{"formula": "N_O near the a-HfO2/a-InGa3Zn2O8 interface", "case": "at a depth of 5.5 Å in amorphous HfO2 from interface 1, 4-fold coordinated by Hf", "xc": "HSE06", "remark": "one site in one model; a metastable level; includes a wider rearrangement of the stack; this method missed its lab check", "(+1/0) charge transition level above the VBM of amorphous HfO2 [eV]": 1.98, "E_C − E_t (+1/0, a-HfO2) [eV]": 3.57}
{"formula": "clean Al(111)", "case": "surface Al atom (bonded to 4 Al, and to C of the adsorbate; 0.4 Å above the adsorbate-free surface's top heavy atom; one of 2 alike) beside the adsorbed product of the step Et* → CH2=CH2* + H* (earlier: Et is adsorbed alone), adsorbed at a surface density of 0.91 × 10¹⁴ per cm²", "xc": "r²SCAN ΔSCF on r²SCAN+rVV10 geometries", "remark": "its lab check passed, but had no case like this; the product may have lower forms", "Al 2p3/2 binding energy (referenced to the Fermi level, calibrated to one measured line) [eV]": 72.61, "XPS chemical shift of Al 2p3/2 from the substrate component [eV]": -0.04, "initial-state Al 2p3/2 chemical shift referenced to the substrate signal [eV]": -0.20, "final-state contribution to the Al 2p3/2 core-level shift relative to the substrate peak [eV]": 0.16}
{"formula": "TiSi2 (titanium disilicide)", "sg": "Fddd", "case": "Sb_Ti defect, Δμ_i ≤ 0 and vacancy E_f ≥ 0 as the only bounds on the rich limits, no limits from other compounds", "xc": "RPBE on r²SCAN geometries", "remark": "not checked against measurements", "defect formation energy of dissolved Sb, Ti-rich chemical potentials, bulk Sb reference [eV]": 5.15, "defect formation energy of dissolved Sb, Si-rich chemical potentials, bulk Sb reference [eV]": 3.60}
{"formula": "α-cristobalite SiO2(101) with 4.9 F atoms per nm²", "case": "ligand transfer F* + AlF(CH3)2 → CH3* + AlF2(CH3), which hands CH3 to a top Si atom (originally bonded to 3 O and 1 F), surface unit cell of 1.63 nm²", "xc": "r²SCAN+rVV10", "remark": "not checked against measurements", "adsorption energy of the reactant in the initial state, negative when bound [eV]": -0.62, "net reaction energy including product desorption, relative to the separated reactants [eV]": -0.60, "E(adsorbed products) − E(separated reactants) [eV]": -1.24, "desorption energy of the volatile product [eV]": 0.64}
{"formula": "reaction Ni(iPr-amd)2(g) + 5/2 [AlH(CH3)2]2(g) → NiAl3(s) + 2 Al(iPr-amd)(CH3)2(g) + CH3(g) + 5 CH4(g)", "case": "iPr-amd: N,N'-diisopropylacetamidinate", "xc": "rev-vdW-DF2", "remark": "this method missed its lab check, putting depositions too far uphill", "ΔE_el for the reaction [eV]": -5.93, "Gibbs free energy change at 200 °C for gaseous reactants and products each at 1 bar [eV]": -8.14, "Gibbs free energy change at 300 °C for gaseous reactants and products each at 1 bar [eV]": -8.63, "Gibbs free energy change at 400 °C for gaseous reactants and products each at 1 bar [eV]": -9.11}
{"formula": "single Si vacancy at the Si-terminated LaSi2(101) surface (ThSi2 type)", "case": "surface atoms displaced to the lowest-energy structure found in the as-cut cell", "xc": "r2SCAN", "remark": "this method missed its lab check on pure metals' adatoms; a lower path may exist; this form of the face wouldn't be stable in equilibrium", "hopping barrier across [010] [eV]": 1.66}
{"formula": "InAs (indium arsenide)", "sg": "F-43m", "case": "[111] tensile test under a steady hydrostatic tensile preload of 2 GPa, otherwise free to deform, stress and strain zeroed after preloading", "xc": "r2SCAN", "dilatation at 1% applied strain in tension [%]": 0.6, "dilatation at 2.5% applied strain in tension [%]": 1.6, "dilatation at 5% applied strain in tension [%]": 3.3, "dilatation at 7.5% applied strain in tension [%]": 5.1, "dilatation at 10% applied strain in tension [%]": 7.1, "dilatation at 12.5% applied strain in tension [%]": 9.4}
{"formula": "reaction Ni(Cp)* → Ni(cyclo[CCHCHCHCH])* + H* on Al-terminated Ni2Al3(10-11)", "xc": "rev-vdW-DF2", "remark": "this method puts whole depositions too far uphill", "reaction energy at infinite separation of the adsorbed species [eV]": 0.26}
{"formula": "ferroelectric orthorhombic hafnium oxide", "case": "F_O–F_O pair, charge -1, spin 1/2, on the O site with 3 Hf at a mean 2.10 Å and the O site with 4 Hf at a mean 2.18 Å, about C1 symmetry, nucleus: F with 3 Hf at 2.19 to 2.35 Å, 1 F at 2.24 Å and 3 O at 2.40 to 2.47 Å, part of the defect, 5.13 Å from the atom with the most spin", "xc": "PBEsol on HSE06 geometries", "remark": "this charge is never the stable one; the electron may be partly the host's own; in a test radical the isotropic part was over 25% off the all-electron value", "isotropic ¹⁹F hyperfine coupling constant [MHz]": -0.63, "¹⁹F axial hyperfine parameter (A∥ − a_iso)/2 [MHz]": -0.58}
{"formula": "antipolar orthorhombic (Pbca) Hf0.5Zr0.5O2 with Tm on 6.25% of the cation sites and compensating vacancies on 1.56% of the O sites", "case": "stress-free, one quasi-random Hf15Zr15Tm2O63 cell", "xc": "r²SCAN+rVV10", "effective coordination number of O": 3.4, "average length of bonds to O [Å]": 2.141}
{"formula": "H2O* → OH* + H* on Ru(0001) with 1.9 chd per nm²", "case": "1.59 nm² cell, chd: 1,3-cyclohexadiene", "xc": "rev-vdW-DF2", "remark": "this method missed its lab check on clean surfaces' barriers; any barrier to entering the layer is left out", "transition-state level on the energy profile, with the gas-phase reactant as zero [eV]": 0.08}
{"formula": "antipolar orthorhombic (Pbca) HfO2 with Ti on 12.5% of the cation sites", "case": "clamped to the polar phase's (111) plane at 0% biaxial strain, in its own lowest orientation, one quasi-random Hf28Ti4O64 cell", "xc": "r²SCAN+rVV10", "remark": "not checked against measurements", "ΔE vs. polar Pca21 film [meV per formula unit]": -14.2}